DFT results

amorphous InGaZnO4 of low density (5.24 g/cm³), O atom (bonded to 3 In and 1 Zn; 3.27 Å from the defect) at interstitial H (charge +1; as a hydroxyl; nearest metals In at 2.6 Å, In at 2.7 Å, In at 2.7 Å, Zn at 2.7 Å and Zn at 3.6 Å) | r2SCAN (remark: not checked against measurements; a learned potential made the glass; without the cell's charged background, about 0.2 eV higher per unit of positive charge; with the core hole its sign may differ) | initial-state chemical shift of the O 1s binding energy from its mean in the defect-free film: 0.42 eV | O 1s binding energy shift in the initial-state approximation, relative to the same atom without the defect: 0.35 eV